Calculated properties

Compound & Space group & Case & Functional & Remark & Result \\
\hline
CoSi2 & Fm-3m, #225 & Nb_{Si} defect, element-rich limits at μi = μi(pure element) or where a vacancy formation energy reaches zero, other compounds neglected & optB86b-vdW on r2SCAN geometries & not checked against measurements & solution energy (Co-rich, Nb from bulk Nb) -0.18 eV; solution energy (Si-rich, Nb from bulk Nb) 0.49 eV \\
gaseous triplet Cu(SiH2Cl)Cl2 & - & - & ωB97X-D3(BJ) & a species has a lower, rearranged form; a species is a high-lying triplet, not what would really form & dipole moment 1.87 D \\
O vacancy near the Al2O3/As-terminated GaAs(001) interface & - & depth 4.0 Å into a-Al2O3 above interface 1, the upper GaAs(001) face with As termination, bonded to 3 Al & HISS & one site in one model; a metastable level in HSE06; not converged with the cell's size; a lower structure may be missing; the same calculation in HSE06 missed its lab check & transition level above valence band of GaAs (+2/+1) 0.77 eV \\
adsorbed SiH2CH3 splitting into adsorbed CH3 and SiH2 on tetragonal MoSi2(110) with Mo/Si termination & - & - & optB88-vdW//rev-vdW-DF2 & not checked against measurements & reaction energy (each species adsorbed separately) 0.27 eV \\
Si(100)-(2×1), with one Br on each dimer atom & - & one impact of a neutral 25 eV Xe atom, incident along the normal, aimed at a point 0.1 Å from the highest Si atom, on a line that passes 0.77 Å from Br 2.1 Å above the top and 0.10 Å from Si at the top, slab at 0 K & r2SCAN molecular dynamics & one trajectory, not a mean & kinetic energy of the atoms that stay (at the run's end, after 699 fs) 3.58 eV; gain in potential energy (at the run's end, after 699 fs) 9.78 eV; energy carried off by the damping that stands for the surrounding solid (at the run's end, after 699 fs) 9.87 eV \\
otherwise unpassivated GaSb(110) surface & - & reaction CH3* + H* → CH4(g) (recombinative desorption) at two top atoms that face each other across a trough (Ga-CH3 and Sb-H), lateral cell area of 1.58 nm² & r2SCAN+rVV10 & - & Bader charge of the reacting Ga atom at the transition state 0.53 e; Bader charge of the reacting Sb atom at the transition state -0.26 e; Bader charge of the reacting H atom at the transition state 0.04 e; Bader charge of the reacting C atom at the transition state -0.42 e \\
amorphous gallium-zinc oxide (1:5 Ga:Zn) & - & Ga atom (with a share of the trapped electrons; neighbours O at 1.85, 1.86 and 1.95 Å; nearest metal Zn at 2.45 Å; 1.65 Å from the defect) at an O vacancy (charge 0; the missing O was bonded to 1 Ga and 2 Zn; nearest metals Zn at 1.6 Å, Zn at 1.6 Å, Ga at 1.6 Å, Zn at 3.2 Å and Zn at 3.4 Å) & DFT (r2SCAN) & such values missed their lab check; a learned potential made the glass & quadrupole coupling C_Q of ⁷¹Ga 17.8 MHz; field-gradient asymmetry η 0.64 \\
amorphous oxide with a metal composition of In:Ga:Zn = 1:3:6 & - & O atom (bonded to 4 Zn; 3.05 Å from the defect) at interstitial H (charge -1; as a hydroxyl; nearest metals Ga at 2.3 Å, Zn at 2.3 Å, Zn at 2.6 Å, Zn at 2.7 Å and Zn at 2.8 Å) & DFT (r2SCAN) & such values missed their lab check; a learned potential made the glass; metals trap two of the electrons, and in HSE06 such forms are almost never as stable as charge +1 & quadrupole coupling C_Q of ¹⁷O -2.13 MHz; field-gradient asymmetry η 0.66 \\
AlN & - & H_{i}-Ti_{Al} pair, spin-polarized, total moment 0 μB at charge state 0 and 1 μB at charge state -1 & HISS & such values missed their lab check & vertical emission energy if radiative (electron capture at charge 0) 1.46 eV; vertical photoionization energy (electron release from charge -1) 3.15 eV; vertical emission energy if radiative (hole capture at charge -1) 3.47 eV; vertical photoionization energy (hole release from charge 0) 5.16 eV \\
4H-SiC & P63mc & S on C's site next to interstitial O, 4H polytype, charge +1, spin 1/2, on the quasi-cubic site of C, about C1 symmetry, nucleus: C with 4 Si at 1.87 to 1.89 Å, 2.75 Å from the atom with the most spin & hybrid DFT (HSE06) & this charge is never the stable one & principal ¹³C hyperfine value (smallest in size) 18.9 MHz; principal ¹³C hyperfine value (middle in size) 19.2 MHz; principal ¹³C hyperfine value (largest in size) 32.4 MHz; core-polarization part of the isotropic ¹³C hyperfine coupling -4.17 MHz \\
chlorinated (-111) facet of m-HfO2 carrying 9.2 Cl per square nanometre & - & reaction Hf* + 4 Cl* + 4 NH3(g) → Hf vacancy + Hf(NH2)4(g) + 4 HCl(g) at a top Hf atom (originally bonded to 4 O and 3 Cl), A = 1.31 nm² per surface cell & r2SCAN+rVV10 & this method missed its lab check on which materials etch; includes the strain of a crowded layer; may include a rearrangement of the surface & overall reaction energy per atom removed 5.79 eV \\
Si-terminated CoSi2(111)/Ti(0001) coincidence interface with S on the Co site & - & interfacial solute density of one atom per 0.86 nm², 7:12 surface cells in coincidence at 10.9°, titanium layer strained by -2.2% and -2.2% & DFT (PBEsol) & not checked against measurements; an idealized interface, with no sites tried inside the Ti; the partner has distorted; a lower, rearranged form isn't counted; may depend strongly on the coverage; the interface was relaxed in a higher electronic state & segregation energy from a substitutional site in bulk CoSi2 (negative if bound) (most stable site) -0.12 eV \\
p(2×2) buckled-dimer model of the bare Si0.5Ge0.5(100) surface & - & one impact of a neutral 50 eV Ar atom, along the surface normal, targeted 0.1 Å off the highest Si atom, path 0.10 Å from Si (0.9 Å deep) and 1.97 Å from Ge (3.1 Å deep), 0 K slab, depth zero at the host's highest atom, positive downward & r2SCAN molecular dynamics & the slab is thin for this impact; one trajectory, not a mean & depth of the projectile (at 31.1 fs) 0.14 Å; depth of the projectile (at 55.5 fs) 0.35 Å; depth of the projectile (at 109.6 fs) -0.03 Å; depth of the projectile (at 160.9 fs) -0.70 Å; depth of the projectile (at 228.9 fs) -1.93 Å; depth of the projectile (at 288.9 fs) -3.20 Å \\
first transition state in the aqueous cleavage of the Si-Si bond of SiF3-SiH2PH2 (a cluster model of phosphorus-doped silicon) by HF & - & 3 further explicit waters, etchant at 1 mol/L, associative path; at this point: Si-F forms, Si-O forms and H transfer & ωB97M-V/SMD//B3LYP-D4 & - & Si-Si Wiberg bond order (bond to the leaving group) 0.87; intrinsic atomic orbital charge on the central Si 1.63 e; intrinsic atomic orbital charge on the leaving Si 0.30 e \\
the reaction CH3CH2I* → C2H5* + I* on Mo(110) precovered with 1.1 PhMe per nm² & - & 1.75 nm² cell & rev-vdW-DF2 & not checked against measurements & reaction energy (each species adsorbed separately) -2.11 eV \\
amorphous In-Ga-Zn oxide (In:Ga:Zn = 1:4:1) & - & O atom (bonded to 3 Ga; 3.24 Å from the defect) at interstitial H (charge +1; as a hydroxyl; nearest metals Ga at 2.4 Å, Zn at 2.5 Å, Ga at 3.1 Å, Ga at 3.2 Å and Ga at 3.3 Å) & DFT (r2SCAN) & such values missed their lab check; a learned potential made the glass; includes a lasting rearrangement of the glass & quadrupole coupling C_Q of ¹⁷O 6.38 MHz; field-gradient asymmetry η 0.30 \\